We ran DFT (PBEsol) on PdCoNi6 in P4/mmm and found that its density of states within about 0.2 eV of the Fermi energy is 1.382 states/eV per atom, its spin polarisation near the Fermi level is -74.56 % and its largest on-site spin moment is 1.771 Bohr magnetons.
When AlB2-type TaB2 in P6/mmm is calculated with LAK, the density of states within about 0.2 eV of the Fermi energy is 0.336 states/eV per atom and the ⟨v_F⟩ is 8.845 10⁵ m/s.